According to HSE06, the lanthanum-zirconium pair (La_Hf–Zr_Hf) in baddeleyite-type HfO2 (charge 0, spin 1/2, about C1 symmetry, nucleus: O with 1 O at 2.09 Å and 4 Hf at 2.19 to 2.46 Å, 2.09 Å from the atom with the most spin) has a smallest-magnitude principal value of the ¹⁷O hyperfine tensor of -2.09 MHz, an intermediate-magnitude principal value of the ¹⁷O hyperfine tensor of -3.13 MHz, a principal component of A(¹⁷O) with the largest absolute value of -223 MHz and an A_iso^core(¹⁷O) of 62.8 MHz.